{"formula": "initially bare monoclinic HfO2(-111), then modified (O replaced by 2 F: 0.8 per nm²)", "case": "recoil ejection of HfF from the surface, kick along the outward normal to the group HfF as a whole with ligands that it shared with its neighbours, which has 5 Hf-O, 1 Hf-F and 1 F-Hf bonds to the surface and whose Hf lies 1.23 Å below the highest atom, 1.31 nm² cell at 0 K, one trajectory after a recoil of 19.28 eV", "xc": "r²SCAN molecular dynamics", "remark": "may be off, as the trajectory didn't conserve energy well", "change in HfF height from 0 to 13.57 fs [angstrom]": 0.580, "change in HfF height from 0 to 24.88 fs [angstrom]": 1.01, "change in HfF height from 0 to 39.9 fs [angstrom]": 1.53, "change in HfF height from 0 to 56.87 fs [angstrom]": 2.02, "change in HfF height from 0 to 79.72 fs [angstrom]": 2.53, "change in HfF height from 0 to 109.13 fs [angstrom]": 3.01}